[rev-vdW-DF2] Hf4VC5, (001) film, about 11 Å thick ({100} on the underlying cubic axes) (remark: doubtful): density of states within about 0.2 eV of the Fermi level = 0.281 states/eV per atom
[PBEsol+SOC] Ce2InPd2 in P4/mbm, (100) surface plane, film thickness 3.8 Å: density of states within about 0.2 eV of the Fermi level = 3.618 states/eV per atom, largest spin moment on one atom = 0.980 μB, largest orbital moment on one atom, in size = 0.740 μB
[vdW-DF3-opt2] AlCuMg2, thin (0001)-oriented layer, ca. 13 Å thick, in the ordered crystal's own setting, outermost Mg sites occupied by Zn: density of states within about 0.2 eV of the Fermi level = 0.317 states/eV per atom
[PBEsol] In3La3Pt2Rh in P-62m: density of states within about 0.2 eV of the Fermi level = 0.747 states/eV per atom
[TASK] Al5GaMn4 in C2/m, (100) surface plane, film thickness 11.8 Å: density of states within about 0.2 eV of the Fermi level = 0.496 states/eV per atom, spin polarisation near the Fermi level = -47.85 %, largest spin moment on one atom = 4.192 μB
[r2SCAN+D3(BJ)-ATM] Pd2SnTi in I4/mmm, (100) surface plane, film thickness 4.3 Å: density of states within about 0.2 eV of the Fermi level = 0.799 states/eV per atom
[optB88-vdW] L12 Rh3Ta, (111) surface plane, film thickness 13.3 Å: density of states within about 0.2 eV of the Fermi level = 0.805 states/eV per atom
[TASK] CeCoSb2 in P4/nmm (remark: doubtful): density of states within about 0.2 eV of the Fermi level = 0.741 states/eV per atom, spin polarisation near the Fermi level = -44.49 %, largest spin moment on one atom = 1.418 μB
[r²SCAN] Cu2Ni in P-3m1, (10-10) surface plane, film thickness 10.8 Å: density of states within about 0.2 eV of the Fermi level = 0.656 states/eV per atom
[r2SCAN+rVV10] La2CoAg in P21/m: density of states within about 0.2 eV of the Fermi level = 0.692 states/eV per atom
[r²SCAN] As2BaMgSn in Cmc2_1, (100) surface plane, film thickness 6.8 Å: density of states within about 0.2 eV of the Fermi level = 0.221 states/eV per atom
[HSE12] CoNi5 in P4/mmm, (110) surface, 5.2 Å film (remark: doubtful: the run may have ended in a false, metastable or unconverged electronic or spin state): density of states within about 0.2 eV of the Fermi level = 0.155 states/eV per atom, spin polarisation near the Fermi level = 24.08 %, largest spin moment on one atom = 1.856 μB
[HSE06] CoCu3 in C2/m, (010) surface plane, film thickness 7.4 Å: density of states within about 0.2 eV of the Fermi level = 0.299 states/eV per atom, spin polarisation near the Fermi level = -3.99 %, largest spin moment on one atom = 2.025 μB
[r²SCAN] B2 HfRu in Pm-3m, (110) surface, 18.1 Å film: density of states within about 0.2 eV of the Fermi level = 0.406 states/eV per atom
[HSE06] V5Ge in Cmmm, (100) surface, 4.1 Å film: density of states within about 0.2 eV of the Fermi level = 0.756 states/eV per atom
[SOGGA] MnCoNiSe3 in P21/m, sheet, 2 layers (remark: doubtful): density of states within about 0.2 eV of the Fermi level = 0.693 states/eV per atom, spin polarisation near the Fermi level = 25.62 %, largest spin moment on one atom = 3.104 μB
[r2SCAN+rVV10] BaCoMnP2 in I-4m2, (100) surface plane, film thickness 7.6 Å (remark: doubtful): density of states within about 0.2 eV of the Fermi level = 0.318 states/eV per atom, spin polarisation near the Fermi level = 18.88 %, largest spin moment on one atom = 3.573 μB
[HSEsol] AlAu2Ca in R-3m: density of states within about 0.2 eV of the Fermi level = 0.376 states/eV per atom, mean Fermi velocity = 9.400 10⁵ m/s
[r²SCAN] Mg5Cu in P-62m, (10-10) surface, 4.6 Å film (remark: doubtful): density of states within about 0.2 eV of the Fermi level = 0.473 states/eV per atom
[PBEsol] InSe4Sn2 in I-42d, (110) surface plane, film thickness 7.0 Å: density of states within about 0.2 eV of the Fermi level = 0.269 states/eV per atom
[AM05] MoNbP3Ta in Cm, (010) surface plane, film thickness 8.2 Å: density of states within about 0.2 eV of the Fermi level = 0.732 states/eV per atom
[vdW-DF-C09] N4Ti4V in I4/m, (001) surface plane, film thickness 4.2 Å: density of states within about 0.2 eV of the Fermi level = 0.665 states/eV per atom
[PBEsol] Sr3AuIn3Ge2 in P-62m: density of states within about 0.2 eV of the Fermi level = 0.234 states/eV per atom, shear modulus (Hill average) = 36.26 GPa, Young's modulus (Hill average) = 88.28 GPa, elastic constant C11 = 91.84 GPa, elastic constant C12 = 30.88 GPa, elastic constant C13 = 29.79 GPa
[PBEsol] Ta3W5 in P4/mmm, (110) surface plane, film thickness 9.0 Å (remark: doubtful): density of states within about 0.2 eV of the Fermi level = 0.714 states/eV per atom